Computed values

formula & symmetry & functional & remark & result & observed \\
\hline
silver silicide Ag4Si & I-42m & LDA & - & formation enthalpy 0.08 eV per atom & - \\
intermetallic NbTaWMo & Pmmm & PBEsol & - & mean density of states in a window of roughly ±0.2 eV centred on E_F 0.618 states/eV per atom; Fermi-surface average of v_F 7.479 10⁵ m/s; G_H 85.04 GPa; Hill Young's modulus E_H 229.0 GPa; free-carrier plasma energy averaged over all directions 8.107 eV; ⟨ρλ⟩ (orientational average) 6.781 10⁻¹⁶ Ω m² & NbTaWMo (Im-3m): Young's modulus = 220 GPa (296 K, from compression stress-strain curve, compression test) \\
CoNiGe2Si2 & R3m & PBEsol & - & formation enthalpy -0.37 eV per atom & - \\
TlSbBr6 & C2/m & PET-MAD-S 1.6 (machine-learned potential) & doubtful: it relaxed to a cell whose proportions differ from the given one's by over 8% & formation enthalpy -0.75 eV per atom & - \\